Simulation summary

We ran r2SCAN+U on spiroffite (Mn₂Te₃O₈) and found that its bulk modulus B0 is 43 GPa.
When Al5TaN6 (C2/m) is calculated with DFT (r2SCAN), the bulk modulus B0 is 269 GPa.
When Ti₃Zn₃C (Fd3̄m, No. 227) is calculated with DFT (r2SCAN), the bulk modulus B0 is 140 GPa.
When CuAu₂NbTe₄ (P4̄2m, No. 111) is calculated with r2SCAN+rVV10, the bulk modulus B0 is 36 GPa.
We ran DFT (r2SCAN) on CuGeON (Pmc2₁, No. 26) and found that its bulk modulus B0 is 79 GPa.
When ZnIn2SnO6 (R3) is calculated with DFT (r2SCAN), the bulk modulus B0 is 179 GPa.
We ran DFT (r2SCAN) on Mn3Co8Si5 (Pm-3m) and found that its bulk modulus B0 is 238 GPa.
When Mg₃(BO₃)(OH)₂F (Pm, No. 6) is calculated with r2SCAN+rVV10, the bulk modulus B0 is 119 GPa.
When Li2BaGa2Ge2 (R-3m) is calculated with DFT (r2SCAN), the bulk modulus B0 is 48 GPa.
When gypsum (CaSO₄·2H₂O) is calculated with r2SCAN+rVV10, the bulk modulus B0 is 51 GPa. Measurements on CaSO4·2H2O (C2/c) find a bulk modulus of 42 GPa (gypsum, equation of state).
When CdTe is calculated with r2SCAN+rVV10, the bulk modulus B0 is 42 GPa. Measurements on CdTe (F-43m) find a bulk modulus of 42.4 GPa (cubic, 298 K).
When Ba₃Te₄O₁₁ (P1̄, No. 2) is calculated with r2SCAN+rVV10, the bulk modulus B0 is 38 GPa.
We ran DFT (r2SCAN) on Zn₄Si₂O₇(OH)₂ (Cm, No. 8) and found that its bulk modulus B0 is 70 GPa.
We ran r2SCAN+rVV10 on Te₄O₉ (R3̄, No. 148) and found that its bulk modulus B0 is 53 GPa.
When NiIrO₄ (P2/c, No. 13) is calculated with DFT (r2SCAN), the bulk modulus B0 is 164 GPa.
We ran DFT (r2SCAN) on Ag₂CdSnSe₂S₂ (C2, No. 5) and found that its bulk modulus B0 is 53 GPa.
When NaLa₂RuO₆ (P2₁/c, No. 14) is calculated with DFT (r2SCAN), the bulk modulus B0 is 116 GPa.
When CaCo₂Ge₂ (I4/mmm, No. 139) is calculated with DFT (r2SCAN), the bulk modulus B0 is 85 GPa.
We ran r2SCAN+rVV10 on Au₂I₃Cl (P1̄, No. 2) and found that its bulk modulus B0 is 14 GPa.
When Ti5Rh (Cmcm) is calculated with DFT (r2SCAN), the bulk modulus B0 is 131 GPa.
When CuZn₂AlSe₄ (Cm, No. 8) is calculated with DFT (r2SCAN), the bulk modulus B0 is 66 GPa.
When ScS (P6₃/mmc, No. 194) is calculated with DFT (r2SCAN), the bulk modulus B0 is 104 GPa.
We ran DFT (PBEsol) on Mn₆Si₂B (P6̄2m, No. 189) and found that its bulk modulus B0 is 190 GPa.
We ran DFT (r2SCAN) on PbSnO₄ (Cmmm, No. 65) and found that its bulk modulus B0 is 172 GPa.